First-principles data

S8 Sn1 Ta3 (P63mc, No. 186), Sn-119 Moessbauer spectrometry; r2SCAN; Sn isomer shift relative to CaSnO3 or SnO2: 3.06 mm/s; quadrupole splitting ΔEQ of Sn: 0.25 mm/s; tin electric field gradient (Vzz): -3.04 ×10²¹ V/m²; ηQ(Sn): 0.00
Cu1 Sn1 Te3 Y1 (P21/m, No. 11), Sn-119 Moessbauer spectrometry; r2SCAN+rVV10; Sn isomer shift relative to CaSnO3 or SnO2: 3.76 mm/s; quadrupole splitting ΔEQ of Sn: 0.40 mm/s; tin electric field gradient (Vzz): -4.31 ×10²¹ V/m²; ηQ(Sn): 0.82
O4 Sn1 Ti1 (Cmmm, No. 65), Sn-119 Moessbauer spectrometry; r2SCAN; Sn isomer shift relative to CaSnO3 or SnO2: 0.08 mm/s; quadrupole splitting ΔEQ of Sn: 0.46 mm/s; tin electric field gradient (Vzz): -5.36 ×10²¹ V/m²; ηQ(Sn): 0.45
Rh1 Sn1 Te4 (C2/m, No. 12), Sn-119 Moessbauer spectrometry; r2SCAN+rVV10; Sn isomer shift relative to CaSnO3 or SnO2: 2.04 mm/s; quadrupole splitting ΔEQ of Sn: 0.52 mm/s; tin electric field gradient (Vzz): -6.19 ×10²¹ V/m²; ηQ(Sn): 0.28
Sc2 Sn1 Zn3 (Fmmm, No. 69), Sn-119 Moessbauer spectrometry; r2SCAN; Sn isomer shift relative to CaSnO3 or SnO2: 1.69 mm/s; quadrupole splitting ΔEQ of Sn: -0.42 mm/s; tin electric field gradient (Vzz): 5.10 ×10²¹ V/m²; ηQ(Sn): 0.00
Sn1 Te3 Y1 (C2/m, No. 12), Sn-119 Moessbauer spectrometry; r2SCAN+rVV10; Sn isomer shift relative to CaSnO3 or SnO2: 3.34 mm/s; quadrupole splitting ΔEQ of Sn: 1.15 mm/s; tin electric field gradient (Vzz): -13.9 ×10²¹ V/m²; ηQ(Sn): 0.02
Ca3Al2Sn2 (Immm), 119Sn Mössbauer spectrum; r2SCAN; Sn isomer shift relative to CaSnO3 or SnO2: 1.82 mm/s; quadrupole splitting ΔEQ of Sn: 0.28 mm/s; tin electric field gradient (Vzz): -3.38 ×10²¹ V/m²; ηQ(Sn): 0.00
Sc6 Sn1 Te5 (C2/m, No. 12), Sn-119 Moessbauer spectrometry; r2SCAN+rVV10; Sn isomer shift relative to CaSnO3 or SnO2: 1.86 mm/s; quadrupole splitting ΔEQ of Sn: 0.03 mm/s
MgRhIrSn (F-43m), 119Sn Mössbauer spectrum; r2SCAN; Sn isomer shift relative to CaSnO3 or SnO2: 1.10 mm/s; quadrupole splitting ΔEQ of Sn: 0.00 mm/s
SnMoF6 (C2/m), 119Sn Mössbauer spectrum; r2SCAN; Sn isomer shift relative to CaSnO3 or SnO2: 4.63 mm/s; quadrupole splitting ΔEQ of Sn: 0.49 mm/s; tin electric field gradient (Vzz): -5.90 ×10²¹ V/m²; ηQ(Sn): 0.16
Ag4 Se5 Sn2 (R-3m, No. 166), Sn-119 Moessbauer spectrometry; r2SCAN+rVV10; Sn isomer shift relative to CaSnO3 or SnO2: 3.47 mm/s; quadrupole splitting ΔEQ of Sn: -0.05 mm/s; tin electric field gradient (Vzz): 0.66 ×10²¹ V/m²; ηQ(Sn): 0.00
Ac1 Cl8 Rb1 Sn2 (P-1, No. 2), Sn-119 Moessbauer spectrometry; r2SCAN+rVV10; Sn isomer shift relative to CaSnO3 or SnO2: 3.69 mm/s; quadrupole splitting ΔEQ of Sn: 1.39 mm/s; tin electric field gradient (Vzz): -16.7 ×10²¹ V/m²; ηQ(Sn): 0.02
Co1 In1 La2 Sn1 (P4/mmm, No. 123), Sn-119 Moessbauer spectrometry; r2SCAN; Sn isomer shift relative to CaSnO3 or SnO2: 2.06 mm/s; quadrupole splitting ΔEQ of Sn: 0.84 mm/s; tin electric field gradient (Vzz): -10.2 ×10²¹ V/m²; ηQ(Sn): 0.00
Pd9Cu2Sn (P4/mmm), 119Sn Mössbauer spectrum; r2SCAN; Sn isomer shift relative to CaSnO3 or SnO2: 1.53 mm/s; quadrupole splitting ΔEQ of Sn: 0.17 mm/s; tin electric field gradient (Vzz): -2.00 ×10²¹ V/m²; ηQ(Sn): 0.00
Rh7 Sc4 Sn6 (Im-3m, No. 229), Sn-119 Moessbauer spectrometry; r2SCAN; Sn isomer shift relative to CaSnO3 or SnO2: 1.61 mm/s; quadrupole splitting ΔEQ of Sn: -0.04 mm/s; tin electric field gradient (Vzz): 0.48 ×10²¹ V/m²; ηQ(Sn): 0.00
Sr2Pd4In3Sn (P-4m2), 119Sn Mössbauer spectrum; r2SCAN; Sn isomer shift relative to CaSnO3 or SnO2: 1.85 mm/s; quadrupole splitting ΔEQ of Sn: 0.46 mm/s; tin electric field gradient (Vzz): -5.50 ×10²¹ V/m²; ηQ(Sn): 0.00
La2CoGa4Sn2 (I4/mmm), 119Sn Mössbauer spectrum; r2SCAN; Sn isomer shift relative to CaSnO3 or SnO2: 1.98 mm/s; quadrupole splitting ΔEQ of Sn: -0.05 mm/s; tin electric field gradient (Vzz): 0.56 ×10²¹ V/m²; ηQ(Sn): 0.71
Sr2Au3Ga4Sn (P-4m2), 119Sn Mössbauer spectrum; r2SCAN; Sn isomer shift relative to CaSnO3 or SnO2: 2.10 mm/s; quadrupole splitting ΔEQ of Sn: 1.20 mm/s; tin electric field gradient (Vzz): -14.5 ×10²¹ V/m²; ηQ(Sn): 0.00
Ir4 Sn1 Ti1 Zn2 (P4/mmm, No. 123), Sn-119 Moessbauer spectrometry; r2SCAN; Sn isomer shift relative to CaSnO3 or SnO2: 1.05 mm/s; quadrupole splitting ΔEQ of Sn: 0.23 mm/s; tin electric field gradient (Vzz): -2.76 ×10²¹ V/m²; ηQ(Sn): 0.00
Mn3 Sn1 Ta2 (P63/mmc, No. 194), Sn-119 Moessbauer spectrometry; r2SCAN; Sn isomer shift relative to CaSnO3 or SnO2: 1.37 mm/s; quadrupole splitting ΔEQ of Sn: 0.65 mm/s; tin electric field gradient (Vzz): -6.91 ×10²¹ V/m²; ηQ(Sn): 0.91
As1 Sn1 V6 (Pm-3, No. 200), Sn-119 Moessbauer spectrometry; r2SCAN; Sn isomer shift relative to CaSnO3 or SnO2: 1.43 mm/s; quadrupole splitting ΔEQ of Sn: 0.00 mm/s
antiperovskite Co3SnC, Sn-119 Moessbauer spectrometry; r2SCAN; Sn isomer shift relative to CaSnO3 or SnO2: 1.31 mm/s; quadrupole splitting ΔEQ of Sn: 0.00 mm/s
O8 Sn1 Ti1 Zr2 (P2, No. 3), Sn-119 Moessbauer spectrometry; r2SCAN; Sn isomer shift relative to CaSnO3 or SnO2: 0.10 mm/s; quadrupole splitting ΔEQ of Sn: 0.49 mm/s; tin electric field gradient (Vzz): -5.89 ×10²¹ V/m²; ηQ(Sn): 0.09
F6 Sn1 Ti1 (P2/c, No. 13), Sn-119 Moessbauer spectrometry; r2SCAN+rVV10; Sn isomer shift relative to CaSnO3 or SnO2: 3.85 mm/s; quadrupole splitting ΔEQ of Sn: 1.36 mm/s; tin electric field gradient (Vzz): -15.9 ×10²¹ V/m²; ηQ(Sn): 0.45
Al1 Ba2 Se5 Sn1 (Cmc21, No. 36), Sn-119 Moessbauer spectrometry; r2SCAN+rVV10; Sn isomer shift relative to CaSnO3 or SnO2: 2.75 mm/s; quadrupole splitting ΔEQ of Sn: 0.44 mm/s; tin electric field gradient (Vzz): -5.19 ×10²¹ V/m²; ηQ(Sn): 0.41
Ge2 Mg5 Sn2 (Cmce, No. 64), Sn-119 Moessbauer spectrometry; r2SCAN; Sn isomer shift relative to CaSnO3 or SnO2: 2.35 mm/s; quadrupole splitting ΔEQ of Sn: 1.64 mm/s; tin electric field gradient (Vzz): -19.6 ×10²¹ V/m²; ηQ(Sn): 0.26
Br1 Cl2 Cs2 I1 Sn1 (I4mm, No. 107), Sn-119 Moessbauer spectrometry; r2SCAN+rVV10; Sn isomer shift relative to CaSnO3 or SnO2: 4.17 mm/s; quadrupole splitting ΔEQ of Sn: 0.34 mm/s; tin electric field gradient (Vzz): -4.09 ×10²¹ V/m²; ηQ(Sn): 0.00
Bi1 In1 Sn2 (I4/mmm, No. 139), Sn-119 Moessbauer spectrometry; r2SCAN+rVV10; Sn isomer shift relative to CaSnO3 or SnO2: 2.50 mm/s; quadrupole splitting ΔEQ of Sn: -0.47 mm/s; tin electric field gradient (Vzz): 5.40 ×10²¹ V/m²; ηQ(Sn): 0.54
Sn2 V1 Zr8 (Immm, No. 71), Sn-119 Moessbauer spectrometry; r2SCAN; Sn isomer shift relative to CaSnO3 or SnO2: 1.54 mm/s; quadrupole splitting ΔEQ of Sn: -0.42 mm/s; tin electric field gradient (Vzz): 4.77 ×10²¹ V/m²; ηQ(Sn): 0.59
Ir1 La3 Rh2 Sn3 (P-62m, No. 189), Sn-119 Moessbauer spectrometry; r2SCAN; Sn isomer shift relative to CaSnO3 or SnO2: 1.79 mm/s; quadrupole splitting ΔEQ of Sn: 0.66 mm/s; tin electric field gradient (Vzz): -7.59 ×10²¹ V/m²; ηQ(Sn): 0.57
TlAlSnTe3 (Cmcm), 119Sn Mössbauer spectrum; r2SCAN+rVV10; Sn isomer shift relative to CaSnO3 or SnO2: 3.63 mm/s; quadrupole splitting ΔEQ of Sn: -0.30 mm/s; tin electric field gradient (Vzz): 3.62 ×10²¹ V/m²; ηQ(Sn): 0.23
Sb3 Sn1 Te6 (Cm, No. 8), Sn-119 Moessbauer spectrometry; r2SCAN+rVV10; Sn isomer shift relative to CaSnO3 or SnO2: 2.87 mm/s; quadrupole splitting ΔEQ of Sn: -0.11 mm/s; tin electric field gradient (Vzz): 1.28 ×10²¹ V/m²; ηQ(Sn): 0.72